Simulation summary

crystal	space group	system	method	remark	result
ErTiGe(100) surface	P4/nmm, No. 129	4.0 Å slab	DFT (LDA)	-	computed band gap 0.00 eV
Mg4IrZn	I4/m	Au substituting for Ir, 1 in 10	DFT (PBEsol)	doubtful	energy of substitution -0.21 eV
ZrSnS₃Se	P3m1, No. 156	lanthanum incorporated on the zirconium sublattice (site 2 of 2), substituted fraction x = 1/6	SevenNet-0+D3(BJ) (machine-learned potential)	-	energy of substitution -0.19 eV
Sc2Sn3Bi	I41/amd	Sb substituting for Sn (next to 2 Bi, 6 Sc and 4 Sn), 1 in 12	r²SCAN+rVV10+SOC	-	average DOS within approximately ±0.4 eV of the Fermi level 0.416 states/eV per atom
RuCu₂Al₃(110) surface	P4/mmm, No. 123	12.8 Å slab	DFT (r2SCAN)	-	γ_surf 1.59 J m⁻²
Cd₃S₂Te(101̄0) surface	P6₃mc, No. 186	7.4 Å slab	r²SCAN-L	-	ionization potential (IP) 5.24 eV
Sn2PtS6	C2/m	sheet, 2 layers	r²SCAN+D3(BJ)	-	average nearest-neighbor distance 2.464 Å; thickness between the outermost atoms 8.788 Å; mean interlayer d-spacing 5.797 Å
CrGaS3	Cmc21	-	PBE0-1/3	-	highest spin magnetic moment among all atomic sites 3.074 Bohr magnetons
AgCrO₃F	C2/m, No. 12	phosphorus incorporated on the oxygen sublattice (1-fold site), substituted fraction x = 1/12	rVV10	-	unit-cell edge length a 9.843 Å; b-axis length 7.528 Å; unit cell dimension c 4.941 Å; mean distance between the dopant and the closest atom 2.184 Å; relative change in volume per atom 4.287 %
Zr₂Rh₂Au	P4/mbm, No. 127	molybdenum incorporated on the zirconium sublattice, substituted fraction x = 1/12	WC	-	average DOS within approximately ±0.4 eV of the Fermi level 0.717 states/eV per atom
LiZnCl₃	Cmc2₁, No. 36	-	rVV10	-	electron band mass 0.45 m₀
La₅GeSi₂	Fmmm, No. 69	neutral vacant silicon site, 32-atom supercell	DFT (PBEsol)	-	average DOS within approximately ±0.4 eV of the Fermi level 1.085 states/eV per atom
Ga2Al3N5	I-4m2	neutral N-on-Ga antisite, 50-atom cell	SCAN	-	computed occupied-unoccupied gap 0.591 eV
scheelite CaWO₄	-	ruthenium incorporated on the calcium sublattice, 10% Ru doping	hybrid DFT (HSE06)	-	unit-cell edge length a 5.257 Å; unit cell dimension c 11.36 Å; average bond length at the dopant site (8 nearest neighbors) 2.437 Å; relative change in volume per atom -0.600 %
B4P3Sb	I-42m	-	PET-OMat-S (machine-learned potential)	-	volume per atom 13.1 A^3/atom
CrAl	P4/nmm, No. 129	-	DFT (PBEsol)	-	average DOS within approximately ±0.4 eV of the Fermi level 0.589 states/eV per atom
LaYCu2O4	P-3m1	(11-20) surface, 7.3 Å film	hybrid DFT (HSE06)	-	computed E_g^dir 3.483 eV
Ru2PtNiAl4	P4mm	(110) surface, 8.5 Å film	DFT (PBEsol)	-	computed band gap 0.00 eV
LaBiAl2O6	Imm2	Si substituting for Bi, 1 in 4	DFT (PBEsol)	doubtful: the result may have an error that comes from the set-up or the analysis	highest spin magnetic moment among all atomic sites 0.185 Bohr magnetons
Mg8Bi	I4/mmm	-	DFT (PBEsol)	-	average DOS within approximately ±0.2 eV of the Fermi level 0.407 states/eV per atom
Pb₄CdS₃Se₂(100) surface	I4mm, No. 107	4.2 Å slab	DFT (r2SCAN)	-	γ_surf 0.21 J m⁻²
CdSnO₂	Pmm2, No. 25	neutral cadmium antisite on the tin site (site 1 of 2), 24-site supercell, all Δμ = 0 relative to the elemental phases	PET-OMat-S+D3(BJ) (machine-learned potential)	doubtful: a label or description may not fit the structure that was computed	formation enthalpy 1.52 eV
VAl₂Cl₈	C2/c, No. 15	neutral helium interstitial, 44-atom supercell	HSE06+D3(BJ)	-	computed maximum gap around the Fermi energy 4.541 eV; computed occupied-unoccupied gap 4.541 eV; total spin moment per cell 12 Bohr magnetons; highest spin magnetic moment among all atomic sites 2.665 Bohr magnetons
WMo₂ReSe₈	Pm, No. 6	freestanding sheet, 2-layer-thick film	r²SCAN+D3(BJ)-ATM	-	WF 3.92 eV